rock-salt calcium selenide ((001) biaxial strain, ε = -1%) was studied in PBE (remark: doubtful), where its electron effective mass equals 0.38 m_e.